First-principles data

compound	system	functional	remark	energy change on moving the solute from a substitutional site in bulk MoSi2 to the most stable segregation site [eV]
silver substituted for silicon at the (112)[1-10] symmetrical tilt grain boundary in C11b-structured MoSi2	one solute per 0.82 nm² of boundary area	r2SCAN	not checked against measurements; the solute relaxes over 1 Å off that site	-0.91